{"compound": "Br12Ca3Cs4Li", "space_group": "#229", "method": "r²SCAN+rVV10", "electrons per atom (filled shells, Cs 5p)": 6.0, "band centre from the Fermi level (filled shells, Cs 5p) [eV]": -6.56, "electrons per atom (filled shells, Br 4p)": 5.7, "band centre from the Fermi level (filled shells, Br 4p) [eV]": -1.10}
{"compound": "CoIrMn6", "space_group": "#38", "method": "r2SCAN", "electrons per atom (filled shells, Mn 3d)": 5.6, "band centre from the Fermi level (filled shells, Mn 3d) [eV]": -3.20, "electrons per atom (filled shells, Co 3d)": 7.9, "band centre from the Fermi level (filled shells, Co 3d) [eV]": -2.08, "electrons per atom (filled shells, Ir 5d)": 8.2, "band centre from the Fermi level (filled shells, Ir 5d) [eV]": -3.29}
{"compound": "Ba2O6Rb3U", "space_group": "#12", "method": "r²SCAN+U", "electrons per atom (filled shells, U 5f)": 2.6, "band centre from the valence band top (filled shells, U 5f) [eV]": -1.41, "electrons per atom (filled shells, O 2p)": 5.0, "band centre from the valence band top (filled shells, O 2p) [eV]": -2.46}
{"compound": "CsNaPb2I6", "space_group": "R3", "method": "r²SCAN+rVV10", "electrons per atom (filled shells, Cs 5p)": 6.0, "band centre from the valence band top (filled shells, Cs 5p) [eV]": -7.65, "electrons per atom (filled shells, Pb 6s)": 2.0, "band centre from the valence band top (filled shells, Pb 6s) [eV]": -7.12, "electrons per atom (filled shells, Pb 6p)": 1.6, "electrons per atom (filled shells, I 5p)": 5.4}
{"compound": "As4AuCa2Pd3", "space_group": "#115", "method": "r2SCAN", "electrons per atom (filled shells, Pd 4d)": 9.3, "band centre from the Fermi level (filled shells, Pd 4d) [eV]": -3.54, "electrons per atom (filled shells, Au 5d)": 9.6, "band centre from the Fermi level (filled shells, Au 5d) [eV]": -5.00, "electrons per atom (filled shells, As 4s)": 1.7, "band centre from the Fermi level (filled shells, As 4s) [eV]": -11.34}
{"compound": "Ag2Ba6NPd", "space_group": "#14", "method": "r2SCAN", "electrons per atom (filled shells, N 2p)": 4.8, "band centre from the Fermi level (filled shells, N 2p) [eV]": -1.73}
{"compound": "CaZn2Ti2O7", "space_group": "Imm2", "method": "r2SCAN", "electrons per atom (filled shells, Zn 3d)": 9.9, "band centre from the valence band top (filled shells, Zn 3d) [eV]": -4.71, "electrons per atom (filled shells, Ti 3d)": 2.0, "band centre from the valence band top (filled shells, Ti 3d) [eV]": -3.36, "electrons per atom (filled shells, O 2p)": 5.1, "band centre from the valence band top (filled shells, O 2p) [eV]": -2.63}
{"compound": "Ge2NbSb2Zr", "space_group": "#99", "method": "r2SCAN", "electrons per atom (filled shells, Zr 4d)": 3.3, "band centre from the Fermi level (filled shells, Zr 4d) [eV]": -2.21, "electrons per atom (filled shells, Nb 4d)": 4.4, "band centre from the Fermi level (filled shells, Nb 4d) [eV]": -2.47, "electrons per atom (filled shells, Ge 4s)": 1.3, "band centre from the Fermi level (filled shells, Ge 4s) [eV]": -8.82}
{"compound": "BaScAs", "space_group": "P4/nmm", "method": "r²SCAN+rVV10", "electrons per atom (filled shells, As 4p)": 4.5, "band centre from the Fermi level (filled shells, As 4p) [eV]": -2.99}
{"compound": "La2MnP4Pd3", "space_group": "#115", "method": "r2SCAN", "electrons per atom (filled shells, Pd 4d)": 9.1, "band centre from the Fermi level (filled shells, Pd 4d) [eV]": -4.11, "electrons per atom (filled shells, P 3p)": 3.7, "band centre from the Fermi level (filled shells, P 3p) [eV]": -4.07}
{"compound": "Cs2O6Pu3", "space_group": "#12", "method": "r²SCAN+U", "electrons per atom (filled shells, Cs 5p)": 5.9, "band centre from the valence band top (filled shells, Cs 5p) [eV]": -10.08, "electrons per atom (filled shells, Pu 6d)": 1.3, "band centre from the valence band top (filled shells, Pu 6d) [eV]": -4.40, "electrons per atom (filled shells, Pu 5f)": 5.1, "band centre from the valence band top (filled shells, Pu 5f) [eV]": -1.29}
{"compound": "B3TiW", "space_group": "#63", "method": "r2SCAN", "electrons per atom (filled shells, Ti 3d)": 2.9, "band centre from the Fermi level (filled shells, Ti 3d) [eV]": -3.45, "electrons per atom (filled shells, W 5d)": 4.9, "band centre from the Fermi level (filled shells, W 5d) [eV]": -4.27, "electrons per atom (filled shells, B 2p)": 2.6, "band centre from the Fermi level (filled shells, B 2p) [eV]": -5.70}
{"compound": "barium cadmium pyrophosphate", "space_group": "#2", "method": "r2SCAN", "electrons per atom (filled shells, O 2p)": 5.1, "band centre from the valence band top (filled shells, O 2p) [eV]": -2.59}
{"compound": "Ba3Zn11", "space_group": "#71", "method": "r2SCAN", "electrons per atom (filled shells, Ba 5p)": 6.0, "band centre from the Fermi level (filled shells, Ba 5p) [eV]": -13.98, "electrons per atom (filled shells, Zn 3d)": 10, "band centre from the Fermi level (filled shells, Zn 3d) [eV]": -7.44}
{"compound": "Co2Ga2In3Zr4", "space_group": "#10", "method": "r2SCAN", "electrons per atom (filled shells, Zr 4d)": 3.1, "band centre from the Fermi level (filled shells, Zr 4d) [eV]": -2.14, "electrons per atom (filled shells, Co 3d)": 7.8, "band centre from the Fermi level (filled shells, Co 3d) [eV]": -2.19, "electrons per atom (filled shells, In 5s)": 1.1, "band centre from the Fermi level (filled shells, In 5s) [eV]": -5.90}
{"compound": "C2GaSbTi4", "space_group": "#187", "method": "r2SCAN", "electrons per atom (filled shells, Ti 3d)": 2.8, "band centre from the Fermi level (filled shells, Ti 3d) [eV]": -2.54, "electrons per atom (filled shells, Ga 4s)": 1.3, "band centre from the Fermi level (filled shells, Ga 4s) [eV]": -5.87, "electrons per atom (filled shells, Ga 4p)": 2.3, "band centre from the Fermi level (filled shells, Ga 4p) [eV]": -2.39}